Calculated properties

With HSE06, we obtain for Ca3PbTi4O12 (calcium lead titanium oxide) (space group No. 6) a calculated minimum direct band gap of 2.99 eV and a bandgap calculated with spin–orbit coupling (SOC) of 2.92 eV. Calculations on CdCu2GeSe2S2 (space group No. 5) with HSE06 yield a calculated minimum direct band gap of 1.20 eV. With HSE06, we obtain for ZnCaSi3O8 (space group No. 2) a calculated minimum direct band gap of 6.08 eV. With HSE06, we obtain for InGaAsP (space group R3m) a calculated minimum direct band gap of 0.66 eV. With HSE06, we obtain for Pb2PtO4 (lead platinum oxide) (space group No. 55) a calculated minimum direct band gap of 1.55 eV and a bandgap calculated with spin–orbit coupling (SOC) of 1.39 eV. With HSEsol, we obtain for LaAgF4 (lanthanum silver fluoride) (space group No. 123) a calculated minimum direct band gap of 4.72 eV, a calculated density of 5.72 g/cm³ and a formation energy with respect to competing phases of 34 meV per atom. With HSE06, we obtain for MgTiN2 (magnesium titanium nitride) (space group No. 166) a calculated minimum direct band gap of 2.59 eV, a calculated density of 4.30 g/cm³ and a formation energy with respect to competing phases of -122 meV per atom. With HSE06, we obtain for NaAlO2 (space group Pna21) a calculated minimum direct band gap of 5.81 eV. Calculations on CoScTe (space group F-43m) with HSE06 yield a calculated minimum direct band gap of 1.71 eV. With r2SCAN, we obtain for triclinic CaGe2O5 a calculated minimum direct band gap of 3.50 eV. Calculations on Gd3CuO6 (gadolinium copper oxide) (space group No. 2) with r2SCAN+U yield a calculated minimum direct band gap of 1.26 eV. With HSE06, we obtain for AsSe2 (space group No. 4) a calculated minimum direct band gap of 1.44 eV. With HSE06, we obtain for Ti2Sn3O10 (space group P-421m) a calculated minimum direct band gap of 3.37 eV and a bandgap calculated with spin–orbit coupling (SOC) of 3.38 eV. With r2SCAN0, we obtain for Sr12Al14O33 (S12A7) (space group No. 1) a calculated minimum direct band gap of 4.99 eV, a calculated density of 3.51 g/cm³ and a formation energy with respect to competing phases of 12 meV per atom. With r2SCAN+U, we obtain for BaPdS2 (barium palladium sulfide) (space group No. 63) a calculated minimum direct band gap of 0.43 eV. Calculations on MgCdZn2Se4 (magnesium cadmium zinc selenide) (space group No. 121) with HSE06 yield a calculated minimum direct band gap of 2.38 eV.